First-principles data

r²SCAN predicts that MgF2 (P42/mnm) (rutile-type structure, in tension along [100], other stresses relaxed) has a deformation energy ΔE at 15% strain in tension of 60.1 meV per atom, a deformation energy ΔE at 17.5% strain in tension of 80.5 meV per atom, a deformation energy ΔE at 20% strain in tension of 102.8 meV per atom, a deformation energy ΔE at 22.5% strain in tension of 126.4 meV per atom, a deformation energy ΔE at 25% strain in tension of 150.7 meV per atom and a deformation energy ΔE at 27.5% strain in tension of 175.1 meV per atom.
r2SCAN+rVV10 predicts that ZrS₂ (P-3m1, #164) (1T polytype, uniaxial tension along [0001], all other stress components relaxed) has a deformation energy ΔE at 1% strain in tension of 0.2 meV per atom, a deformation energy ΔE at 2.5% strain in tension of 1.4 meV per atom, a deformation energy ΔE at 5% strain in tension of 4.9 meV per atom, a deformation energy ΔE at 7.5% strain in tension of 9.5 meV per atom, a deformation energy ΔE at 8.8% strain in tension of 12.0 meV per atom and a deformation energy ΔE at 10% strain in tension of 14.6 meV per atom.
r²SCAN gives an ordered alloy with Sn on 1 of 8 Al sites in AlN (P6₃mc, #186) (wurtzite, neutral Al₇SnN₈ cell (Cm), pulled along [0001] with lateral and shear stresses relaxed to zero) (remark: the cell distorts with no load, and only one orientation of that was followed) a deformation energy ΔE at 11.9% strain in tension of 136.5 meV per atom and a deformation energy ΔE at 12.5% strain in tension of 149.0 meV per atom.
r²SCAN predicts that RuSi (Pm-3m, #221) ([100] compression with full transverse and shear relaxation) has an elastic strain energy per atom under a compressive strain of 0.8% of 1.2 meV per atom, an elastic strain energy per atom under a compressive strain of 2% of 7.8 meV per atom, an elastic strain energy per atom under a compressive strain of 4% of 33.1 meV per atom, an elastic strain energy per atom under a compressive strain of 6% of 78.6 meV per atom, an elastic strain energy per atom under a compressive strain of 8% of 147.3 meV per atom and an elastic strain energy per atom under a compressive strain of 10% of 241.1 meV per atom.
r²SCAN gives CoAl (Pm-3m, #221) ([111] compression with full transverse and shear relaxation) an elastic strain energy per atom under a compressive strain of 0.8% of 0.9 meV per atom, an elastic strain energy per atom under a compressive strain of 2% of 6.0 meV per atom, an elastic strain energy per atom under a compressive strain of 4% of 25.1 meV per atom, an elastic strain energy per atom under a compressive strain of 6% of 60.0 meV per atom, an elastic strain energy per atom under a compressive strain of 8% of 113.5 meV per atom and an elastic strain energy per atom under a compressive strain of 10% of 189.1 meV per atom.
r²SCAN predicts that an ordered alloy with Nb on 1 of 8 Ti sites in TiN (Fm-3m, #225) (neutral Ti7NbN8 cell of symmetry Fm-3m, in tension along [100], other stresses relaxed) has a deformation energy ΔE at 1% strain in tension of 1.7 meV per atom, a deformation energy ΔE at 2.5% strain in tension of 9.8 meV per atom, a deformation energy ΔE at 5% strain in tension of 35.5 meV per atom, a deformation energy ΔE at 7.5% strain in tension of 72.7 meV per atom, a deformation energy ΔE at 10% strain in tension of 117.5 meV per atom and a deformation energy ΔE at 12.5% strain in tension of 165.9 meV per atom.
r²SCAN gives InN (P6₃mc, #186) (hexagonal wurtzite, shear plane (0001), shear direction [1-100], cell otherwise free to deform) a strain energy at 21% shear strain of 100.1 meV per atom, a strain energy at 24.5% shear strain of 132.2 meV per atom, a strain energy at 28% shear strain of 166.7 meV per atom, a strain energy at 31.5% shear strain of 202.8 meV per atom, a strain energy at 33.5% shear strain of 223.5 meV per atom and a strain energy at 35% shear strain of 239.1 meV per atom.
r²SCAN gives AlAs (F-43m, #216) (sheared along [1-10] on (110), cell otherwise free to relax) a strain energy at 1.4% shear strain of 0.4 meV per atom, a strain energy at 3.5% shear strain of 2.7 meV per atom, a strain energy at 7% shear strain of 10.6 meV per atom, a strain energy at 10.5% shear strain of 23.7 meV per atom, a strain energy at 14% shear strain of 41.6 meV per atom and a strain energy at 17.5% shear strain of 64.0 meV per atom.
r²SCAN predicts that TiSi₂ (P6₂22, #180) (C40 structure, uniaxial tension along [0001], all other stress components relaxed) (remark: past the first instability in r2SCAN) has a deformation energy ΔE at 12.5% strain in tension of 204.8 meV per atom, a deformation energy ΔE at 15% strain in tension of 275.7 meV per atom, a deformation energy ΔE at 17.5% strain in tension of 350.3 meV per atom, a deformation energy ΔE at 20% strain in tension of 426.1 meV per atom, a deformation energy ΔE at 22.5% strain in tension of 501.2 meV per atom and a deformation energy ΔE at 25% strain in tension of 573.9 meV per atom.
PBEsol gives Fe (Im-3m, #229) (tensile loading in the [110] direction, uniaxial stress state) a deformation energy ΔE at 1% strain in tension of 1.0 meV per atom, a deformation energy ΔE at 2.5% strain in tension of 6.1 meV per atom, a deformation energy ΔE at 5% strain in tension of 23.1 meV per atom, a deformation energy ΔE at 7.5% strain in tension of 48.9 meV per atom, a deformation energy ΔE at 10% strain in tension of 82.8 meV per atom and a deformation energy ΔE at 12.5% strain in tension of 123.9 meV per atom.
r²SCAN gives WC (P-6m2) (WC-type structure, in hydrostatic tension) (remark: past the first instability in r2SCAN) a stored elastic energy at 12% mean normal strain of 1164.6 meV per atom, a stored elastic energy at 14% mean normal strain of 1491.7 meV per atom, a stored elastic energy at 16% mean normal strain of 1834.5 meV per atom, a stored elastic energy at 18% mean normal strain of 2187.4 meV per atom and a stored elastic energy at 20% mean normal strain of 2545.4 meV per atom.
r²SCAN predicts that NbAl3 (I4/mmm) (D022 structure, in uniaxial strain normal to (110), lateral lattice held) has a deformation energy ΔE at 1.2% strain in tension of 2.3 meV per atom, a deformation energy ΔE at 3% strain in tension of 13.5 meV per atom, a deformation energy ΔE at 6% strain in tension of 49.6 meV per atom, a deformation energy ΔE at 9% strain in tension of 102.6 meV per atom, a deformation energy ΔE at 12% strain in tension of 167.9 meV per atom and a deformation energy ΔE at 15% strain in tension of 241.8 meV per atom.
r²SCAN gives InP (P63mc) (wurtzite structure, in tension along [10-10], other stresses relaxed) a deformation energy ΔE at 15% strain in tension of 147.2 meV per atom, a deformation energy ΔE at 17.5% strain in tension of 191.8 meV per atom, a deformation energy ΔE at 18.4% strain in tension of 207.3 meV per atom, a deformation energy ΔE at 20% strain in tension of 237.3 meV per atom and a deformation energy ΔE at 22.5% strain in tension of 279.8 meV per atom.
r²SCAN predicts that BeO (P6₃mc, #186) (wurtzite, uniaxial tension along [10-10], all other stress components relaxed) has a deformation energy ΔE at 1% strain in tension of 0.9 meV per atom, a deformation energy ΔE at 2.5% strain in tension of 5.3 meV per atom, a deformation energy ΔE at 5% strain in tension of 20.7 meV per atom, a deformation energy ΔE at 7.5% strain in tension of 44.9 meV per atom, a deformation energy ΔE at 10% strain in tension of 76.5 meV per atom and a deformation energy ΔE at 12.5% strain in tension of 113.6 meV per atom.
r²SCAN predicts that Nb (Im-3m, #229) (sheared along [11-1] on (112), cell otherwise free to relax) (remark: the structure may change to another form before the highest stress) has a strain energy at 28% shear strain of 160.1 meV per atom.
r²SCAN predicts that BaSnO3 (Pm-3m) (cubic perovskite structure, in tension along [100], other stresses relaxed) (remark: past the first instability in r2SCAN) has a deformation energy ΔE at 7.5% strain in tension of 47.9 meV per atom, a deformation energy ΔE at 10% strain in tension of 78.7 meV per atom, a deformation energy ΔE at 12.5% strain in tension of 113.8 meV per atom, a deformation energy ΔE at 15% strain in tension of 151.9 meV per atom, a deformation energy ΔE at 17.5% strain in tension of 192.0 meV per atom and a deformation energy ΔE at 20% strain in tension of 233.2 meV per atom.
r²SCAN predicts that IrO2 (P42/mnm) (rutile-type structure, in shear on (010) along [001], other stresses relaxed) (remark: run without spin, though a magnetic state lies lower at the highest stress) has a strain energy at 42% shear strain of 664.8 meV per atom.
r²SCAN predicts that Ru (Fm-3m, #225) (under uniaxial strain perpendicular to (111), in-plane lattice parameters fixed) (remark: run without spin, though a magnetic state lies lower at the highest stress) has a deformation energy ΔE at 1.2% strain in tension of 3.8 meV per atom and a deformation energy ΔE at 3% strain in tension of 23.3 meV per atom.
r²SCAN predicts that NbN (Fm-3m, #225) (biaxial tension, εxx = εyy, σzz = 0, z ⊥ (110)) (remark: in r2SCAN the structure is unstable, or nearly so, even before it's strained) has a strain energy at 0.8% biaxial strain of 2.0 meV per atom, a strain energy at 2% biaxial strain of 12.7 meV per atom, a strain energy at 4% biaxial strain of 49.8 meV per atom, a strain energy at 6% biaxial strain of 106.1 meV per atom, a strain energy at 7% biaxial strain of 139.5 meV per atom and a strain energy at 7.5% biaxial strain of 157.0 meV per atom.
r²SCAN gives Ti₂AlN (P6₃/mmc, #194) (MAX structure, stretched along [0001] with every other stress component held at zero) a deformation energy ΔE at 1% strain in tension of 1.1 meV per atom, a deformation energy ΔE at 2.5% strain in tension of 6.8 meV per atom, a deformation energy ΔE at 5% strain in tension of 26.2 meV per atom, a deformation energy ΔE at 7.5% strain in tension of 56.9 meV per atom, a deformation energy ΔE at 10% strain in tension of 97.3 meV per atom and a deformation energy ΔE at 12.5% strain in tension of 145.4 meV per atom.